DFT results

reaction [CH3][N]1[SiH]2[N]([CH3])[C]12[CH3]* → cyclo[C(CH3)N(CH3)SiHN(CH3)]* on Ir(111)
functional: optB88-vdW//rev-vdW-DF2
remark: the same calculation in rev-vdW-DF2 missed its lab check; a pose with a barely broken bond is lower; it probably has a faster way to split; further bonds break past the saddle
activation barrier relative to the adsorbed reactant: 0.38 eV

wurtzite GaN (P63mc), Sc on Ga's site
functional: DD-RSH-CAM
nearest-neighbor Sc-N distance (charge state 0): 2.03 Å
off-center displacement of Sc (charge state 0): 0.04 Å

gaseous Si(CH2Ph)F3, name: (benzyl)trifluorosilane
functional: PBE0-D3(BJ)//ωB97X-D3(BJ)
remark: not checked against measurements
IE_v: 8.99 eV
adiabatic IE: 8.70 eV

Cu2LiGe (Fm-3m, #225)
functional: LAK
remark: not checked against measurements
ρ₀ × λ, isotropic constant electron mean free path: 9.41 ×10⁻¹⁶ Ω m²

MgO (Fm-3m), vacancy of Mg next to interstitial H, charge +1, spin 1, about Cs symmetry, nucleus: O with 5 Mg at 2.12 to 2.23 Å, 2.96 Å from the atom with the most spin
functional: HSE06
remark: HSE06, which gave the structure, may spread the hole too far
¹⁷O principal hyperfine coupling constant (smallest in magnitude): 31.6 MHz
intermediate-magnitude principal value of the ¹⁷O hyperfine tensor: 32.8 MHz
¹⁷O principal hyperfine coupling constant (largest in magnitude): -128 MHz
core-polarization contribution to the ¹⁷O isotropic hyperfine coupling constant: 45.3 MHz

the aqueous cleavage of the Si-C bond of SiF3-CH3 (a cluster model of a low-k organosilicate) by H3PO4, 3 further explicit waters, etchant at 1 mol/L, associative path
functional: B3LYP-D4/C-PCM
remark: this method missed its lab check
free energy rise between the two structures that determine the ωB97M-V barrier (25 °C): 165.2 kJ mol⁻¹

SiH2I2 on clean RuAl(110), coverage 1.00 per nm², reacted: split into SiH (on Ru), H (on Ru), I (on Ru) and I (on Al and Ru), 1 Si-H and 2 I-Si bonds opened
functional: rev-vdW-DF2
remark: the same calculation in r2SCAN+rVV10 missed its lab check; other products may be lower
E_ads for reactive adsorption from the gas phase (negative if exothermic): -5.30 eV

a-InGaZnO (In:Ga:Zn = 2:1:1), In atom (neighbours O at 2.12, 2.13, 2.17, 2.17 and 2.32 Å; nearest metal Zn at 2.97 Å; 2.09 Å from the defect) with the most spin in its sphere at an O vacancy (charge +1; the missing O was bonded to 3 In and 1 Zn; nearest metals In at 2.1 Å, Zn at 2.2 Å, In at 2.3 Å, In at 2.5 Å and Ga at 3.3 Å)
functional: LAK on r2SCAN geometries
remark: a learned potential made the glass; it may ionize in a larger cell; this form is never the stable one in HSE06
site-projected s spin magnetisation (PAW sphere): 0.055 electrons
atomic p spin population (PAW sphere): 0.039 electrons
d component of the site-projected spin magnetisation (PAW sphere): 0.007 electrons

a-InGaZnO (In:Ga:Zn = 3:1:2), O atom (bonded to 2 In and 2 Zn; 3.24 Å from the defect) at an O vacancy (charge +2; the missing O was bonded to 3 In and 1 Ga; nearest metals Ga at 2.2 Å, In at 2.3 Å, In at 2.4 Å, In at 2.5 Å and Zn at 3.2 Å)
functional: HSE06 on r2SCAN geometries
remark: such values missed their lab check; a learned potential made the glass
¹⁷O quadrupole coupling C_Q (eQV_zz/h): 2.34 MHz

the gas-phase dissociative electron attachment e⁻ + InCl(NH2)2 → In(NH2)2⁻ + Cl
functional: B2GP-PLYP-D3(BJ)//ωB97X-D3(BJ)
remark: not checked against measurements
thermochemical threshold at 0 K: 2.18 eV

Si0.5Ge0.5(100)-(2×1) with the dangling bond of every dimer atom saturated by one H, surface Si atom (bonded to Si and 2 Ge, and to O of the adsorbate; 0.1 Å below the adsorbate-free surface's top heavy atom) beside reacted CF3COOH (turned into C2H2F3O2 (with H from the slab, on Si)), surface coverage 0.82 nm⁻²
functional: HSE06 ΔSCF on r2SCAN+rVV10 geometries
remark: one random arrangement of the alloy; other products may be lower
Si 2p3/2 XPS peak position on a binding-energy scale zeroed at the adsorbate-free surface's vacuum level and calibrated with one measured line: 104.93 eV
binding energy offset of the silicon 2p3/2 photoemission peak from the substrate's own peak: 0.93 eV

rock salt AlN with Zn on 25% of the cation sites and Si on 25% of the cation sites, stress-free, one quasi-random Al24Zn12Si12N48 cell
functional: r2SCAN+rVV10
effective coordination of Al atoms: 5.8
mean Al bond length: 2.024 Å
effective coordination of Si atoms: 5.5
mean Si bond length: 1.913 Å
effective coordination of Zn atoms: 5.8
mean Zn bond length: 2.133 Å